| Crystal | Symmetry | Theory | Result |
|---|---|---|---|
| MgZn2BeO4 | I-42m | r2SCAN | mean electron mass 0.33 m_e |
| Rb3Y(BO3)2 | P-3m1 | r²SCAN shifted to the HSE06 gap | refractive index at 589 nm (across c) 1.68; refractive index at 589 nm (along c) 1.63 |
| PtGeS4 | P2/m, monoclinic | r²SCAN+rVV10 | mean Bader basin volume (Pt) 15.4 Å³; mean Bader basin volume (Ge) 10.8 Å³; mean Bader basin volume (S) 22.6 Å³ |
| V4Cr2C3As3 | C2/c, monoclinic | r2SCAN | theoretical band gap 0.00 eV |
| Cr3Sb(PO4)4 | Pm, monoclinic | r²SCAN+U | Curie Weiss temperature 3.6 K |
| TlGaF4 | C2/c, monoclinic | r²SCAN with spin–orbit coupling | valence spin splitting 0.00 meV; valence spin splitting coefficient α 0.00 eV Å; conduction spin splitting 0.00 meV; conduction spin splitting coefficient α 0.00 eV Å |
| ZnFeSnF6 | C2, monoclinic | r²SCAN+U | other spins edge below the valence band top 0.80 eV; other spins edge above the conduction band bottom 0.11 eV |
| Ti2SiAsTe2 | P-4m2, tetragonal | r²SCAN+rVV10 | energy of formation -0.72 eV/atom |
| Zr2Co3Ga5 | Ibam, orthorhombic | r2SCAN | net moment 0.21 μB/atom |
| Mn6O11F | C2 | r²SCAN+U | plasma frequency 1.92 eV; rms Fermi velocity 3.48 ×10⁵ m/s; resistivity times mean free path 48.8 ×10⁻¹⁶ Ω m²; lowest plasma frequency 1.25 eV; highest plasma frequency 2.48 eV; resistivity times mean free path along best axis 32.7 ×10⁻¹⁶ Ω m² |
| Na2YScS4 | P2/m | r2SCAN | energy above hull 13 meV/atom; cohesive energy 4.83 eV/atom; density 2.99 g/cm³ |
| TiCo2Zn | P4/mmm, tetragonal | r2SCAN | volume 12.4 Å³/atom |
| MgSe2O7 | P-1, triclinic | r2SCAN | volume 15.0 Å³/atom |
| Ag2TiSnS4 | Pmn21, orthorhombic | r2SCAN | electrons per atom (filled shells, Sn 5p) 1.6; electrons per atom (filled shells, S 3p) 4.8; band centre from the valence band top (filled shells, S 3p) -2.91 eV |
| FeIr6Zn | P4/mmm, tetragonal | r2SCAN | electrons per atom (filled shells, Fe 3d) 6.5; band centre from the Fermi level (filled shells, Fe 3d) -3.55 eV; electrons per atom (filled shells, Ir 5d) 8.0; band centre from the Fermi level (filled shells, Ir 5d) -3.32 eV; electrons per atom (filled shells, Zn 3d) 10; band centre from the Fermi level (filled shells, Zn 3d) -7.25 eV |
| NbCuGaAl | Pmmm | r2SCAN | resistivity times mean free path along worst axis 18.6 ×10⁻¹⁶ Ω m² |